Bi4Sb4Se5STe6 (Pm) was studied in PBE+D3(BJ), where its E<sub>mix</sub> (ref. Bi<sub>2</sub>Sb<sub>2</sub>S<sub>3</sub>Te<sub>3</sub> and Bi<sub>2</sub>Sb<sub>2</sub>Se<sub>3</sub>Te<sub>3</sub>, both R3m) equals 3.101 meV atom⁻¹.